Computed values

compound	space group	system	functional	remark	computed band-gap energy [eV]
trigonal ordered InTe0.5Se0.5	P3m1	two-dimensional crystal, 1 layer thick	HSE06@PBE	-	1.79
Cd6Hg2SeSTe6	R3m	-	DFT-LDA	doubtful: the gap is so narrow that the bands may be crossed or inverted	0.12
monoclinic Al1 In1 N4 Sc1 Y1	P2/m	-	GW (G0W0@PBEsol)	-	2.45
monoclinic Ge2 Li8 O7 S1	Pm	-	HSE06@PBE	-	4.20